## SiO2(101) (α-cristobalite, single SiOH: 4.9 nm⁻²), O atom (in C6H20GeHfN3O3; bonded to Ge and Hf; accepting an H bond from O) of the adsorbed product of the step Ge-O-H* + Hf(NMe2)4 → Ge-O-Hf(NMe2)3* + HNMe2 (earlier: GeCl4 binds at O-H and loses Cl as HCl, then H2O replaces the grafted group's Cl with OH, releasing HCl (three times)), 0.61 nm⁻² coverage
HSE06 ΔSCF on r2SCAN+rVV10 geometries results
remark: its lab check passed, but had no case like this; the product may have lower forms
O 1s core-electron binding energy (CEBE) from the adsorbate-free substrate's vacuum level on a scale anchored to one measured line: 536.31 eV
ΔE_B(O 1s) relative to the substrate line: -1.64 eV